DFT results

r²SCAN on HSE06 geometries gives a Ni interstitial in monoclinic hafnium oxide (charge -1, spin 1/2, about C1 symmetry, nucleus: Ni with 3 O at 1.94 to 2.14 Å and 5 Hf at 2.56 to 2.71 Å, part of the defect and with the most spin) (remark: transition-metal guests' couplings missed their lab check; this charge is never the stable one; the orbital term is left out, and may be large) an axial ⁶¹Ni hyperfine coupling b (A∥ = a + 2b) of 35.3 MHz.